Task: estimate the PBE0-D3(BJ)//ωB97X-D3(BJ) result for OH⁻ formation from InF(OH)2 by gas-phase DEA with loss of neutral InF(OH) (remark: not checked against measurements).
Answer: 0 K thermochemical threshold energy 1.73 eV

Q: What does ωB97M-V//ωB97X-D3(BJ) give for the gas-phase dissociative ionization e⁻ + RuCpCl(CO) → RuCpCl + CO⁺ + 2 e⁻ (remark: not checked against measurements)?
A: The 0 K thermochemical threshold energy is 15.56 eV.

Q: What does r2SCAN-D4//ωB97X-D3(BJ) give for the gas-phase dissociative ionization e⁻ + W(CO)4(SMe2) → W(CO)3(SMe2)⁺ + CO + 2 e⁻ (remark: not checked against measurements)?
A: The 0 K thermochemical threshold energy is 9.44 eV.

Q: What does CCSD(T)//ωB97X-D3(BJ) give for the gas-phase ion-pair formation e⁻ + GeMe2(vinyl) → GeMe(vinyl)⁺ + CH3⁻ + e⁻ (remark: not checked against measurements)?
A: The 0 K thermochemical threshold energy is 9.89 eV.

Task: estimate the ωB97M-V//ωB97X-D3(BJ) result for the gas-phase dissociative electron attachment e⁻ + S2 → S⁻ + S (parent molecule: disulfur) (remark: not checked against measurements).
Answer: 0 K thermochemical threshold energy 2.36 eV

Task: estimate the B2GP-PLYP-D3(BJ)//ωB97X-D3(BJ) result for the gas-phase ion-pair formation e⁻ + tmeda → CH2NMe2⁺ + CH2NMe2⁻ + e⁻ (parent molecule: tetramethylethylenediamine) (remark: not checked against measurements).
Answer: 0 K thermochemical threshold energy 8.73 eV

Task: estimate the ωB97M-V//ωB97X-D3(BJ) result for dissociative electron attachment to gas-phase AlH(vinyl) yielding AlH⁻ and neutral C2H3 (remark: not checked against measurements).
Answer: 0 K thermochemical threshold energy 2.14 eV

Task: estimate the ωB97M-V//ωB97X-D3(BJ) result for the gas-phase dissociative ionization e⁻ + Mg(NH2)(OtBu) → Mg(OtBu)⁺ (rearranged) + NH2 + 2 e⁻ (remark: not checked against measurements).
Answer: 0 K thermochemical threshold energy 10.61 eV

Q: What does CCSD(T)//ωB97X-D3(BJ) give for the gas-phase dissociative ionization e⁻ + GeMe2F2 → GeMeF2⁺ + CH3 + 2 e⁻ (remark: not checked against measurements)?
A: The 0 K thermochemical threshold energy is 11.81 eV.

Task: estimate the r2SCAN-D4//ωB97X-D3(BJ) result for the gas-phase dissociative electron attachment e⁻ + HNEt2 → CH3CHNHCH2CH3⁻ + H (parent molecule: diethylamine) (remark: not checked against measurements).
Answer: 0 K thermochemical threshold energy 4.12 eV

Q: What does CCSD(T)//ωB97X-D3(BJ) give for the gas-phase dissociative electron attachment e⁻ + InBr3(C2H4) → InBr2(C2H4) + Br⁻ (remark: not checked against measurements)?
A: The 0 K thermochemical threshold energy is 0.07 eV.

Task: estimate the ωB97M-V//ωB97X-D3(BJ) result for OH⁻ formation from SnH2(OH)2 by gas-phase DEA with loss of neutral SnH2(OH) (remark: not checked against measurements).
Answer: 0 K thermochemical threshold energy 2.23 eV

Task: estimate the CCSD(T)//ωB97X-D3(BJ) result for the gas-phase ion-pair formation e⁻ + MoCpCl → MoCl⁺ + Cp⁻ + e⁻ (remark: not checked against measurements).
Answer: 0 K thermochemical threshold energy 10.37 eV

Task: estimate the PBE0-D3(BJ)//ωB97X-D3(BJ) result for H⁺ fragment ion production via e⁻ + YHCl2 → YCl2 + H⁺ + 2e⁻ in the gas phase (remark: not checked against measurements).
Answer: 0 K thermochemical threshold energy 16.50 eV

Task: estimate the PBE0-D3(BJ)//ωB97X-D3(BJ) result for the gas-phase dissociative ionization e⁻ + ScCl3(NHMe2) → ScCl3 + HNMe2⁺ + 2 e⁻ (remark: not checked against measurements).
Answer: 0 K thermochemical threshold energy 9.83 eV

Task: estimate the PBE0-D3(BJ)//ωB97X-D3(BJ) result for dissociative electron attachment to gas-phase VO(OH)2 yielding V(OH)2⁻ + O (remark: not checked against measurements; a ground state's spin is unsure).
Answer: 0 K thermochemical threshold energy 5.61 eV